First-principles data

At the MACE-MPA-0 (machine-learned potential) level, YCuGa2Al4 (P4/mmm) shows a lowest optical phonon at the zone centre (negative if imaginary) of 67.79 cm⁻¹.
According to PBEsol, Cd3HgSeTe3 (Amm2) has a lowest optical phonon at the zone centre (negative if imaginary) of 18.76 cm⁻¹.
According to PBEsol, Nb2Ti2CN (Pm) (remark: doubtful: it relaxed to a cell whose proportions differ from the given one's by over 8%) has a lowest optical phonon at the zone centre (negative if imaginary) of 87.52 cm⁻¹, an electron-phonon coupling constant λ of 0.397 and an electrons' mean free path at 300 K of 4.154 nm.
At the PET-OMAD-S (machine-learned potential) level, zeta′-Au5Sn (at 10 GPa) shows a lowest optical phonon at the zone centre (negative if imaginary) of 47.45 cm⁻¹.
At the HSE06 level, YCo2Si2 (I4/mmm) shows a lowest optical phonon at the zone centre (negative if imaginary) of 180.6 cm⁻¹.
According to PET-MAD-S 1.6 (machine-learned potential), Sc2InAl2N5 (R-3m) has a lowest optical phonon at the zone centre (negative if imaginary) of 105.9 cm⁻¹, a mean lattice thermal conductivity at 300 K of 10.43 W/(m K), a lattice thermal conductivity across the c axis at 300 K of 11.28 W/(m K), a lattice thermal conductivity along the c axis at 300 K of 8.715 W/(m K) and a mean lattice thermal conductivity at 300 K with a single isotope of each element of 10.43 W/(m K).
According to LDA, 4H-Ag (+1% biaxial strain in the (0001) plane) has a lowest optical phonon at the zone centre (negative if imaginary) of 57.83 cm⁻¹.
According to r2SCAN, BaZrSi2O7 (C2) (on the lattice of SrZrSi2O7) has a lowest optical phonon at the zone centre (negative if imaginary) of -33.53 cm⁻¹, a mean electronic relative permittivity of 3.327 and a long-wavelength refractive index (mean over directions) of 1.824.
At the rVV10 level, SbI3Br2Cl6 (P-1) (at 1.5 GPa) shows a lowest optical phonon at the zone centre (negative if imaginary) of 44.97 cm⁻¹.
At the PBEsol level, CuSnBi (F-43m) shows a lowest optical phonon at the zone centre (negative if imaginary) of 87.64 cm⁻¹.
At the HSE12s level, LaCo2Al (R-3m) (on the lattice of LaPd2Al) (remark: doubtful) shows a lowest optical phonon at the zone centre (negative if imaginary) of 94.41 cm⁻¹.
At the r2SCAN level, Ge4SSeTe2 (R3m) (at 1.5 GPa) shows a lowest optical phonon at the zone centre (negative if imaginary) of 46.87 cm⁻¹.